DFT results

VP2O7 (space group Fdd2, No. 43) | r2SCAN+U | single-axis rms displacement u_rms (V, 298 K): 0.088 Å | single-axis rms displacement u_rms (P, 298 K): 0.082 Å | single-axis rms displacement u_rms (O, 298 K): 0.114 Å
Li2GeO3 (space group Cmc21, No. 36) | r²SCAN | single-axis rms displacement u_rms (Li, 298 K): 0.108 Å | single-axis rms displacement u_rms (Ge, 298 K): 0.071 Å | single-axis rms displacement u_rms (O, 298 K): 0.088 Å
Cr2N (space group P-31m, No. 162) | r²SCAN | single-axis rms displacement u_rms (Cr, 298 K): 0.060 Å | single-axis rms displacement u_rms (N, 298 K): 0.064 Å
LaCrSe3 (space group Pnma, No. 62) | r²SCAN | single-axis rms displacement u_rms (La, 298 K): 0.088 Å | single-axis rms displacement u_rms (Cr, 298 K): 0.079 Å | single-axis rms displacement u_rms (Se, 298 K): 0.083 Å